DFT results

ωB97M-V//r²SCAN+rVV10 gives the reaction ZrH* + F* + SiH4(g) → ZrH2* + SiH3F(g) at a top Zr atom (originally bonded to 6 F; already out on the surface, 6.4 Å from its lattice site) on fluorinated m-ZrO2(-111) with 18.0 F/nm² (on a reconstructed surface, cell area 1.33 nm²) (remark: not checked against measurements; includes a rearrangement of the surface; the surface has many rebuilt forms, and lower ones may exist; the surface is metastable, as it has a lower form) a reaction energy of the ligand's uptake of 0.78 eV.

ωB97M-V//r²SCAN+rVV10 gives the reaction Zn* + PEt3(g) → Zn(PEt3)* at a top Zn atom (originally bonded to 5 F) on ZnF2(110) (surface area of 1.65 nm² per cell) (remark: not checked against measurements) a reaction energy of the ligand's uptake of -2.12 eV.

r²SCAN+rVV10 gives the reaction Ba* + F* + H2(g) → BaH* + HF(g) at a top Ba atom (originally bonded to 7 F) on BaF2(111) (1.48 nm² cell) (remark: not checked against measurements) a reaction energy of the ligand's uptake of 2.51 eV.

r²SCAN+rVV10 gives the reaction Hf(OCH3)2* + F* + Si(CH3)3(OCH3)(g) → Hf(OCH3)3* + SiF(CH3)3(g) at a top Hf atom (originally bonded to 6 F) on HfF4(-111) (surface area of 1.78 nm² per cell) (remark: not checked against measurements; a state may be metastable) a reaction energy of the ligand's uptake of -0.26 eV.

ωB97M-V//r²SCAN+rVV10 predicts that the reaction Al(OH)2* + F* + H2O(g) → Al(OH)3* + HF(g) at a top Al atom (originally bonded to 5 F) on α-AlF3(01-12) at its fivefold-coordinated site (surface area of 1.92 nm² per cell) (remark: not checked against measurements) has a reaction energy of the ligand's uptake of 0.43 eV.

RPBE//r²SCAN+rVV10 predicts that the reaction Pd(Me2amd)* + Cl* + H(Me2amd)(g) → Pd(Me2amd)2* + HCl(g) (Me2amd = N,N'-dimethylacetamidinate) at a top Pd atom (originally bonded to 4 Cl) on (110) surface of α-PdCl2 (surface area of 1.55 nm² per cell) (remark: not checked against measurements) has a reaction energy of the ligand's uptake of 0.47 eV.